V_O+NH near the interface of amorphous Al2O3 on amorphous SiO2 (0.6 Å into the a-Al2O3 from interface 1) was studied in HSE06 (remark: one site in one model; not checked against measurements), where its free-radical NH binding energy (positive for binding), total charge +1 unchanged equals 5.12 eV, its free-radical NH binding energy (positive for binding), total charge 0 unchanged equals 5.94 eV, its Eb(NH) (free-radical reference, EF at mid-gap of a-Al2O3, positive if bound) equals 5.94 eV and its NH binding energy Eb (vs. free radical, EF at the a-Al2O3 CBM, positive = bound) equals 5.94 eV.

Within r2SCAN+rVV10, a single Ta adatom on Co(0001) under 1.5% of biaxial tension (remark: not checked against measurements) is found to have an activation energy for adatom hopping along the easiest direction of 0.267 eV.